{"formula": "pristine Si(100) in the p(2×2) asymmetric-dimer structure", "case": "one impact of a neutral 25 eV Ar atom, incident 75° off normal, on a line 0.90 Å from Si at the top and 1.96 Å from Si 0.7 Å below the top, slab at 0 K, depth measured down from the highest host atom, negative above it", "xc": "r²SCAN molecular dynamics", "remark": "one trajectory, not a mean", "distance of the incident particle from the nearest target atom 1.2 fs into the simulation [Å]": 3.81, "distance of the incident particle from the nearest target atom 7.1 fs into the simulation [Å]": 3.38, "distance of the incident particle from the nearest target atom 13 fs into the simulation [Å]": 3.02, "distance of the incident particle from the nearest target atom 19 fs into the simulation [Å]": 2.80, "distance of the incident particle from the nearest target atom 25 fs into the simulation [Å]": 2.73, "distance of the incident particle from the nearest target atom 31 fs into the simulation [Å]": 2.84}